Simulation summary

Q: What does r2SCAN+rVV10 give for a top In atom (originally bonded to 6 F) carrying 2 PEt3 on (01-12) InF3 (1.17 nm² cell) (remark: a state may be metastable; crowded by its periodic images)?
A: The Bader charge of the In atom is 1.77 e, the total net charge on the ligands (Bader) is 0.75 e, the In atom outward displacement is 3.06 Å, the shortest surface bond of the In atom is 2.12 Å and the number of remaining In–surface bonds is 3.